Simulation summary

At the DFT-r2SCAN level, monoclinic SiGeN2O (space group P21, No. 4) shows an electron effective mass of 0.42 m₀.
According to DFT-PBEsol, rhombohedral lead fluosilicate (space group R-3, No. 148) has an electron effective mass of 0.85 m₀.
At the DFT-PBE level, tetragonal ordered Ga0.4Al0.6As (space group I-4m2, No. 119) (biaxial ε∥ = +0.8%, (001) plane) shows an electron effective mass of 0.07 m₀.
At the DFT-PBEsol level, a free-standing 2D crystal of gallium(II) telluride (biaxial strain ε∥ = +1%) shows an electron effective mass of 0.26 m₀.
According to DFT-r2SCAN, orthorhombic In2KCl3 (space group Immm, No. 71) has an electron effective mass of 0.53 m₀.
According to revTPSS, monoclinic AlIn2ScN4 (space group C2/m, No. 12) has an electron effective mass of 0.17 m₀.
According to PBEsol+D3, hexagonal aluminium nitride (space group P63/mmc, No. 194) (under uniaxial strain of -0.75% in the [11-20] direction) (remark: doubtful) has an electron effective mass of 0.44 m₀.
According to DFT (LDA), Ge5SiN8 (space group I-4) has an electron effective mass of 0.28 m₀.
According to DFT-r2SCAN, a free-standing 2D crystal of ordered WS0.5Se1.5 (uniaxially strained in-plane by +0.8%, normal to a shortest lattice vector) has an electron effective mass of 0.32 m₀.
At the DFT-PBE level, GeSi2N4 (space group P21/m) (-0.8% biaxial strain in the (001) plane) shows an electron effective mass of 0.43 m₀.
At the DFT-PBEsol level, trigonal ordered Sc0.5Ga0.5N (space group P3m1, No. 156) (+3.6% shear, axes [11-20] and [0001]) shows an electron effective mass of 0.26 m₀.
At the DFT-PBEsol level, monoclinic ScLaK2Te4 (space group C2/m, No. 12) (remark: doubtful) shows an electron effective mass of 0.60 m₀.
At the DFT-PBE level, Cs5Cl4I (space group P4/mmm) shows an electron effective mass of 0.43 m₀.
At the DFT-PBE level, a free-standing 2D crystal of BiMnSbTe4 (biaxial strain ε∥ = +1.2%) shows an electron effective mass of 0.10 m₀.
According to DFT-PBE, dolomite-type MgCdC2O6 (space group R-3) has an electron effective mass of 0.89 m₀.
At the AM05 level, tetragonal Ti2LaKO6 (space group P4/mmm, No. 123) (biaxial ε∥ = -0.8%, (001) plane) (remark: doubtful) shows an electron effective mass of 0.60 m₀.
At the DFT-r2SCAN level, In3Ga2AlP6 (space group Cm) shows an electron effective mass of 0.13 m₀.
According to PBE+D3(BJ), orthorhombic GeMoN2F4 (space group Amm2, No. 38) (remark: doubtful) has an electron effective mass of 3.98 m₀.
At the DFT (LDA) level, HfSi2GeO8 (space group P-1) shows an electron effective mass of 0.50 m₀.
According to PBE+rVV10L, orthorhombic Hf2SrBaO6 (space group Pmm2, No. 25) (under biaxial strain of +3% in the (100) plane, other dimensions fixed) has an electron effective mass of 0.86 m₀.
At the DFT-r2SCAN level, trigonal GaCu2ScO4 (space group P-3m1, No. 164) (biaxial ε∥ = +1.5%, (0001) plane) shows an electron effective mass of 0.49 m₀.
At the DFT-PBEsol level, trigonal zinc difluoride (space group P3121, No. 152) shows an electron effective mass of 0.52 m₀.
At the LAK level, orthorhombic AlSc2N3 (space group Immm, No. 71) (lattice parameters set to Sc2GaN3 values) shows an electron effective mass of 0.38 m₀.
According to GLLB-SC, α-disodium disulfide (space group P-62m, No. 189) (under biaxial strain of +2% in the (0001) plane, other dimensions fixed) has an electron effective mass of 0.42 m₀.
According to DFT-PBEsol, orthorhombic GeTiO3 (space group Amm2, No. 38) has an electron effective mass of 1.10 m₀.
At the DFT-PBEsol level, trigonal AlGa4InP6 (space group P3m1, No. 156) shows an electron effective mass of 0.18 m₀.
At the optB88-vdW level, monoclinic Al2ScYN4 (space group P2/m, No. 10) shows an electron effective mass of 0.37 m₀.
According to DFT-PBEsol, cubic perovskite rubidium trifluorozincate (biaxial ε∥ = +2%, (110) plane) has an electron effective mass of 0.42 m₀.
According to DFT-PBE, tetragonal AgRbCl2 (space group P4/mmm, No. 123) has an electron effective mass of 0.33 m₀.
According to PBE+D3(BJ), rhombohedral TlLuPI (space group R3m, No. 160) has an electron effective mass of 0.59 m₀.
At the DFT-PBE level, CdZn3S3Se (space group Cm) (+1.6% biaxial strain in the (001) plane) shows an electron effective mass of 0.13 m₀.
According to DFT-PBE, trigonal ordered ZnS0.75Se0.25 (space group P3m1, No. 156) has an electron effective mass of 0.15 m₀.